Computed values

Q: What does HSE give for the (100) face of barium ruthenium zinc phosphide (BaRuZnP) [P4/nmm] (7.9 Å slab) (remark: doubtful: it includes the strain energy of another functional's geometry)?
A: The specific surface energy is 0.84 J/m^2.

Task: estimate the r²SCAN result for silver telluride (Ag3Te) [P6_3/mmc].
Answer: theoretical bandgap energy 0.00 eV

Q: What does GGA-PBEsol give for the neutral tantalum vacancy in tantalum niobium oxide (TaNbO5) [Pm] (28-atom supercell)?
A: The mean radial shift ⟨Δr⟩ of the defect's first neighbours (negative if inward) is 0.122 Å and the maximum displacement of a host atom from its unrelaxed position is 0.581 Å.

Q: What does HSE give for AlGe2Sb [I-42d]?
A: The theoretical bandgap energy is 0.79 eV.